compound & case & functional & remark & result \\
\hline
In-on-Hf substitutional defect near the amorphous HfO2/amorphous In3GaZn2O8 heterointerface & a-HfO2 side of interface 2, 5.6 Å in, bonded to 6 O, E_F = E_VBM of amorphous In3GaZn2O8, against elemental tetragonal In and hcp Hf & HSE & one site in one model; a hybrid's energy for a metal is a doubtful reference; not checked against measurements & formation energy (charge +1) 6.16 eV; formation energy (charge 0) 7.68 eV; formation energy (charge -1) 8.80 eV \\
cyclo[CH2CH2CHCHCH2CHCHCH] adsorbed on Ir(100) & - & optB88-vdW//rev-vdW-DF2 & the same calculation in rev-vdW-DF2 missed its lab check & formation energy (against CH4(g) and H2(g)) 5.36 eV \\
H adatom on Si-terminated tetragonal WSi2(112) at an initial Cl coverage of 8.0 nm⁻² & lateral cell area: 1.24 nm² & rev-vdW-DF2 & this method missed its lab check on clean surfaces; the surface itself rearranges; the layer rearranges into a lower form than its reference; may include a further rebuilding of the surface & formation energy (against H2(g)) 0.11 eV; change in adsorption energy from the clean surface (positive if weaker) 0.69 eV \\
CCO adsorbed on Rh(211) already carrying 3.7 CHC adsorbates per square nanometre & lateral cell area: 1.07 nm² & r2SCAN+rVV10//rev-vdW-DF2 & the same calculation in rev-vdW-DF2 missed its lab check on clean surfaces; the slab's lower magnetic state isn't used & formation energy (against CH4(g), H2O(g) and H2(g)) 3.21 eV; change in adsorption energy from the clean surface (positive if weaker) 0.49 eV \\
an interstitial N2 molecule in amorphous In-Ga-Zn oxide (In:Ga:Zn = 3:2:1) & at a site beside a void where it rests at charge 0 as an N2 molecule, with N bonded to no metal, and N bonded to no metal, Fermi level at the conduction band minimum, against N2 gas & r²SCAN & a learned potential made the glass; not checked against measurements; without dispersion; one site in one model; includes a lasting rearrangement of the glass & formation energy (charge 0) 1.23 eV \\
one N atom replacing one O atom in amorphous Ga-Zn oxide (Ga:Zn atomic ratio 5:1) & site average, E_F at the conduction-band edge, referenced to ½N2 and ½O2 & HSE06 (relaxed in HSE06) & a learned potential made the glass; not checked against measurements, and a related check on crystals missed & formation energy (charge +1) 6.23 eV; formation energy (charge 0) 4.64 eV; formation energy (charge -1) 3.07 eV \\
Si on C's site near the interface of SiO2 on 4H-SiC(1-100) & 0.2 Å into the amorphous SiO2 from interface 2, at a site bonded to 1 O + 3 Si, Fermi level at the VBM of 4H-SiC, against Si and graphite & HISS & one site in one model; not checked against measurements & formation energy (charge +2) -0.96 eV; formation energy (charge 0) 0.12 eV; formation energy (charge -1) 4.19 eV; formation energy (charge -2) 8.71 eV \\
atomic Mo adsorbed on Si-terminated Mo3Si(110) precovered with 11.8 Si per nm² & 1.35 nm² cell & RPBE//rev-vdW-DF2 & the same calculation in rev-vdW-DF2 missed its lab check on clean surfaces; the surface itself rearranges & formation energy (against Mo(s)) 0.14 eV; change in adsorption energy from the clean surface (positive if weaker) -0.95 eV \\
atomic H adsorbed on Si-terminated CoSi2(111) precovered with 10.8 H per nm² & lateral cell area: 1.12 nm² & RPBE//rev-vdW-DF2 & the same calculation in rev-vdW-DF2 missed its lab check on clean surfaces & formation energy (against H2(g)) -0.18 eV; change in adsorption energy from the clean surface (positive if weaker) 0.09 eV \\
CN* on Si-terminated IrSi(011) (b < a < c) at a preadsorbed Si coverage of 15.3 nm⁻² & lateral cell area: 1.57 nm² & RPBE//rev-vdW-DF2 & the same calculation in rev-vdW-DF2 missed its lab check on clean surfaces; the layer is metastable & formation energy (against CH4(g), NH3(g) and H2(g)) 2.45 eV; change in adsorption energy from the clean surface (positive if weaker) -0.40 eV \\
interstitial C atom close to the interface between Al2O3 and 4H-SiC(0001) & 3.1 Å into the amorphous Al2O3 from interface 1, the Si face, (0001), of 4H-SiC against Al2O3, bonded to 1 Al + 2 O at charge +2, bonded to 4 Al at charge -4, Fermi level at the VBM of 4H-SiC, against graphite & r²SCAN & one site in one model; includes a wider rearrangement of the stack; the defect moves or rebonds away from this site; not converged with the cell's size; its depth differs with its charge; not checked against measurements & formation energy (charge -4) 9.69 eV \\
adsorbed Al(CH3)2 on the Al-terminated (001) surface of θ-CuAl2 with a hexafluoroacetylacetonate (hfac) precoverage of 2.2 per nm² & 1.83 nm² cell, hfac: hexafluoroacetylacetonate & r2SCAN+rVV10//rev-vdW-DF2 & the same calculation in rev-vdW-DF2 missed its lab check on clean surfaces; the layer rearranges into a lower form than its reference; the layer has a lower arrangement that the search missed; the search may have missed a lower arrangement of the layer & formation energy (against Al(s), CH4(g) and H2(g)) 0.61 eV \\